Calculated properties

crystal  space group  method  result
monoclinic barium bismuth oxide  C2/m, No. 12  r²SCAN  mean interatomic distance between bismuth and its 6 nearest neighbouring atoms 2.213 Å
BiSb₃Te₆  Pm, No. 6  PBE+D3(BJ)  mean interatomic distance between bismuth and its 6 nearest neighbouring atoms 3.138 Å; mean interatomic distance between antimony and its 6 nearest neighbouring atoms 3.080 Å
Bi₃AsSb₄Se₆Te₆  Pm, No. 6  PBE+D3(BJ)  mean interatomic distance between bismuth and its 6 nearest neighbouring atoms 3.015 Å; mean interatomic distance between arsenic and its 6 nearest neighbouring atoms 2.804 Å
SnGeBi₃SbTe₈  Cm, No. 8  PBE+D3(BJ)  mean interatomic distance between bismuth and its 6 nearest neighbouring atoms 3.144 Å; mean interatomic distance between antimony and its 6 nearest neighbouring atoms 3.111 Å
ordered Bi₂Se₁.₅Te₁.₅  C2/m, No. 12  r2SCAN+D3(BJ)  mean interatomic distance between bismuth and its 6 nearest neighbouring atoms 3.061 Å